First-principles data

formula	system	functional	remark	result
tin–barium neutral-atom pair in isolation	lowest state found, E(AB) − E(A) − E(B)	scalar-relativistic ωB97M-V	not checked against measurements	interaction potential at an internuclear distance of 0.35 Å 9974.8 eV; interaction potential at an internuclear distance of 0.4 Å 6980.3 eV; interaction potential at an internuclear distance of 0.45 Å 5008.9 eV; interaction potential at an internuclear distance of 0.5 Å 3688.9 eV; interaction potential at an internuclear distance of 0.6 Å 2050.3 eV; interaction potential at an internuclear distance of 0.7 Å 1219.7 eV
gas-phase ion-pair formation e⁻ + Y(iPr-fmd) → Y⁺ + iPr-fmd⁻ + e⁻	iPr-fmd: N,N'-diisopropylformamidinato	r2SCAN-D4//ωB97X-D3(BJ)	not checked against measurements; a ground state's spin is unsure	minimum energy thermochemically required for the reaction at 0 K 8.61 eV
gaseous SnH3(NMe2)	name: (dimethylamido)trihydridotin	B2GP-PLYP-D3(BJ)//ωB97X-D3(BJ)	not checked against measurements	vertical ionisation energy (VIE) 8.09 eV; adiabatic ionisation energy 7.45 eV
unmodified tungsten (110)	ordered monolayer of the sulfonic acid C4H10O3S (R-SO3H → RSO3* + ½ H2, R = butyl), 3.54 molecules/nm², 1 per cell	optB88-vdW on rev-vdW-DF2 geometries	this kind of calculation missed its lab check; such changes were mostly too negative; noisy by about 0.05 eV	coating-induced work function change -2.99 eV